First-principles data

LAK run on ordered In0.5Ga0.5AlO3 (space group Cm) (remark: doubtful: it includes the strain energy of another functional's geometry) finished: alloy formation enthalpy from the Cm parent compounds GaAlO3 and InAlO3 = -38.42 meV/atom